First-principles data

NaAgMnCl₆ [C2, monoclinic]
functional: r2SCAN+U+rVV10 shifted to the HSE06 gap
theoretical blueshift of the absorption onset from the bandgap: 0.00 eV
direct optical absorption onset E_onset at 10 μm⁻¹: 1.67 eV
direct absorption coefficient at 589 nm: 2.7 per μm
ideal solar cell efficiency for a 0.5 μm thick absorber with direct absorption only: 31.0 %